Calculated properties

polar o-phase (Pca21) HfO2 (101) film with 8 layers of metal ions and vacuum on both sides, c is the polar axis, 1 O per 36 Å² exchanged for Cl on each surface (2 Cl per O), faces assigned from the as-cleaved polarization
functional: one-shot HSE06 on r²SCAN+rVV10 orbitals and geometries
remark: not checked against measurements; the film left that phase as it relaxed, and what it became depends on the search
area-normalized excess energy ΔE/2A (average of both faces, relative to the crystal and free HCl and H2O at 0 K): 0.558 J/m2
total energy referenced to the monoclinic (P21/c) bulk crystal and isolated HCl and H2O at T = 0 K: 230.4 meV per cation
reaction energy ΔE_r of the pristine film with HCl, releasing H2O, per O replaced by 2 Cl (negative if favourable): -3.119 eV

free-standing (100) slab of tetragonal (P42/nmc) ZrO2 with 8 cation layers, indices based on a 3.6 × 3.6 × 5.2 Å unit cell, -1.5% in-plane biaxial strain, no adsorbates
functional: PBEsol on r²SCAN+rVV10 geometries
remark: not checked against measurements; the film left that phase as it relaxed, and what it became depends on the search
surface excess energy per unit area, averaged over both sides and referenced to the equally strained crystal: 1.208 J/m2
energy relative to the unstrained bulk monoclinic (P21/c) phase: 427.6 meV per cation
magnitude of the vacuum potential step across the slab: 0.00 eV

free-standing (110) slab of tetragonal (P42/nmc) Hf0.5Zr0.5O2 with 6 cation layers, orientation referred to a 3.6 Å × 3.6 Å × 5.2 Å cell, cation planes alternately Hf and Zr, 1 surface O per 26 Å² on each face replaced with 2 Cl apiece
functional: PBEsol on r²SCAN+rVV10 geometries
remark: not checked against measurements; the film left that phase as it relaxed, and what it became depends on the search
area-normalized excess energy ΔE/2A (average of both faces, relative to the crystal and free HCl and H2O at 0 K): 0.814 J/m2
total energy referenced to the monoclinic (P21/c) bulk crystal and isolated HCl and H2O at T = 0 K: 328.7 meV per cation
reaction energy ΔE_r of the pristine film with HCl, releasing H2O, per O replaced by 2 Cl (negative if favourable): -1.717 eV
magnitude of the vacuum potential step across the slab: 0.00 eV

a free-standing (0001) film of 6 cation layers cut from wurtzite (P63mc) GaN, bare
functional: r²SCAN+rVV10
remark: not checked against measurements; unsure, as the film's gap is nearly or fully closed in r2SCAN+rVV10; includes the effect of the field from its faces' net charge
slab energy in excess of the bulk crystal divided by the total area of both surfaces: 3.506 J/m2
energy relative to bulk wurtzite (P63mc): 640.7 meV per cation

freestanding anatase (I41/amd) TiO2 (112) slab with 2 cation layers, zero adsorbate coverage
functional: one-shot HSE06 on r²SCAN+rVV10 orbitals and geometries
remark: not checked against measurements; the film left that phase as it relaxed, and what it became depends on the search
slab energy in excess of the bulk crystal divided by the total area of both surfaces: 0.604 J/m2